Computed values

(21-30) Tl6Si2O7 surface (P-3, trigonal); r²SCAN; surface energy per unit area: 0.20 J m-2
MnFeCo6 (P4/mmm); phonons alone in PBEsol, with the spins held in order, at 300 K; phonon-limited electrical resistivity at 300 K: 6.31 uOhm cm; phonon-limited electron mean free path at 300 K: 29.9 nm
(201) Y3Te2 surface (Pnma, orthorhombic); r²SCAN; surface energy per unit area: 0.78 J m-2
Th4BS3 (Cmmm, orthorhombic); r²SCAN; mean atomic volume: 23.4 Å3/atom
AgMg2InSe4 (Pmn21), temperature: 300; Boltzmann equation in r2SCAN+rVV10; average lattice thermal conductivity at 300 K from the Boltzmann transport equation with r2SCAN: 1.72 W/mK; minimum over directions of the lattice thermal conductivity κl at 300 K from r2SCAN Boltzmann transport: 1.48 W/mK; κL,max/κL,min at 300 K (r2SCAN, BTE): 1.31; mean fractional phonon linewidth at T = 300 K from r²SCAN Boltzmann transport calculations: 2.10 %; off-diagonal share of the lattice thermal conductivity at 300 K from r2SCAN Boltzmann transport: 6.00 %
Al4V2O9 (P-3c1, trigonal); r²SCAN; energy of the first peak relative to the first inflection point: 1.3 eV
(201) SrPd4Sb2 surface (P4_2/mnm, tetragonal); r²SCAN; electron work function: 3.95 eV
DyAlO3 perovskite; full matrix elements in PBEsol, on HSE06's bands; μn computed using full matrix elements: 7 cm²/(V s); hole mobility calculated with full matrix elements: 8 cm²/(V s)